Calculations on Hg2MgTe4Zn (P-4m2) with HISS+SOC yield a cell volume per atom of 32.6 A^3/atom. With PBEsol+D3, we obtain for LuFCl2 (C2/c) (at 4 GPa) a computed band gap of 4.82 eV. With DFT (r2SCAN), we obtain for I5LiSn2 (C2) (-1% uniaxial strain along [100]) a cell volume per atom of 40.0 A^3/atom. Calculations on I4Li3Tl (Cmmm) with DD-r2SCANH yield a computed band gap of 4.18 eV.